Calculated properties

rev-vdW-DF2 with HSE06 band edges run on Al8SbAs7 (F-43m), Hf on Al's site, an ordered alloy, on the 16e site with 4 As neighbours at a mean 2.48 Å, with the pure elements as reservoirs (remark: not checked against measurements) finished: formation energy for EF in the middle of the band gap = 0.94 eV, thermodynamically stable charge state at EF = E_VBM + Eg/2 = 1 e
r2SCAN with HSE06 band edges run on anatase TiO2 (I41/amd), As on O's site, with the pure elements as reservoirs (remark: an unsure finite-size correction; not checked against measurements) finished: formation energy for EF in the middle of the band gap = -0.06 eV
r2SCAN with HSE06 band edges run on ferroelectric LiNbO3 (R3c), Gd on Nb's site, with the pure elements as reservoirs (remark: the guest's 4f shell is frozen; not checked against measurements) finished: formation energy for EF in the middle of the band gap = 1.61 eV, thermodynamically stable charge state at EF = E_VBM + Eg/2 = -2 e
r2SCAN with HSE06 band edges run on Al2MgO4 spinel (Fd-3m, cubic), Ba_Al, with the pure elements as reservoirs (remark: not converged with the cell's size; not checked against measurements) finished: formation energy for EF in the middle of the band gap = 7.19 eV, thermodynamically stable charge state at EF = E_VBM + Eg/2 = -1 e
rev-vdW-DF2 with HSE06 band edges run on MgZnO2 (Pmc21), Ni on Zn's site, an ordered alloy, with the pure elements as reservoirs (remark: not checked against measurements) finished: formation energy for EF in the middle of the band gap = 2.22 eV, thermodynamically stable charge state at EF = E_VBM + Eg/2 = 1 e
rev-vdW-DF2 with HSE06 band edges run on As2Se3 (C2/m), Li on As's site, on the 4i site with 6 Se neighbours at a mean 2.68 Å, with the pure elements as reservoirs (remark: not checked against measurements) finished: formation energy for EF in the middle of the band gap = -1.27 eV, thermodynamically stable charge state at EF = E_VBM + Eg/2 = -2 e
HSE run on zinc-blende GaP (F-43m), Se on P's site, with the pure elements as reservoirs (remark: not checked against measurements) finished: formation energy for EF in the middle of the band gap = 0.13 eV, thermodynamically stable charge state at EF = E_VBM + Eg/2 = 1 e, formation energy (charge +1, Fermi level at VBM) = -1.00 eV, formation energy (charge 0, Fermi level at VBM) = 1.19 eV
rev-vdW-DF2 with HSE06 band edges run on Al7BN8 (Cm, monoclinic), Li_i, an ordered alloy, with the pure elements as reservoirs (remark: a lower state may be missing; not checked against measurements) finished: formation energy for EF in the middle of the band gap = 0.76 eV, thermodynamically stable charge state at EF = E_VBM + Eg/2 = 1 e
r2SCAN with HSE06 band edges run on GaAl3P4 (P-43m), interstitial Pt, an ordered alloy, with the pure elements as reservoirs (remark: a lower state may be missing; not checked against measurements) finished: formation energy for EF in the middle of the band gap = 1.49 eV, thermodynamically stable charge state at EF = E_VBM + Eg/2 = 0.00 e
rev-vdW-DF2 with HSE06 band edges run on tetragonal perovskite BaO3Ti, Pt_Ba, with the pure elements as reservoirs (remark: the perfect host is probably unstable at 0 K; not checked against measurements) finished: formation energy for EF in the middle of the band gap = 7.86 eV, thermodynamically stable charge state at EF = E_VBM + Eg/2 = 0.00 e
rev-vdW-DF2 with HSE06 band edges run on galena (PbS) (Fm-3m), Pt on Pb's site, with the pure elements as reservoirs (remark: not checked against measurements) finished: formation energy for EF in the middle of the band gap = 1.93 eV, thermodynamically stable charge state at EF = E_VBM + Eg/2 = -2 e
r2SCAN with HSE06 band edges run on cubic SrTiO3 (Pm-3m), Nb on Sr's site, with the pure elements as reservoirs (remark: not checked against measurements) finished: formation energy for EF in the middle of the band gap = 0.09 eV, thermodynamically stable charge state at EF = E_VBM + Eg/2 = 3 e
rev-vdW-DF2 with HSE06 band edges run on Ge4Se3S (P-1), interstitial Co, an ordered alloy, with the pure elements as reservoirs (remark: a lower state may be missing; not checked against measurements) finished: formation energy for EF in the middle of the band gap = 0.78 eV, thermodynamically stable charge state at EF = E_VBM + Eg/2 = -1 e
HSE run on 1T-HfS2 (P-3m1, trigonal), Br_S, with the pure elements as reservoirs (remark: not checked against measurements) finished: formation energy for EF in the middle of the band gap = -0.18 eV, thermodynamically stable charge state at EF = E_VBM + Eg/2 = 1 e, formation energy (charge +1, Fermi level at VBM) = -1.11 eV, formation energy (charge 0, Fermi level at VBM) = 0.60 eV
r2SCAN with HSE06 band edges run on zircon (O4SiZr), Ru_Zr, in the growth that favours it most, with chemical potentials relative to the elements of -1.39 eV for Ru and -9.29 eV for Zr (remark: not checked against measurements) finished: formation energy for EF in the middle of the band gap = 2.77 eV
rev-vdW-DF2 with HSE06 band edges run on ordered Ga0.875Al0.125As (F-43m, cubic), Ru_Ga, an ordered alloy, on the 4a site with 4 As neighbours at a mean 2.46 Å, with the pure elements as reservoirs (remark: not checked against measurements) finished: formation energy for EF in the middle of the band gap = 2.21 eV, thermodynamically stable charge state at EF = E_VBM + Eg/2 = 1 e